Calculated properties

HSE06 run on (100)-oriented NbEuNaKO5 surface (P4/nmm), thickness t = 8.5 Å finished: theoretical band gap = 3.5 eV
optB88-vdW run on Ti3S4Te2 (C2/m) finished: theoretical band gap = 0.0 eV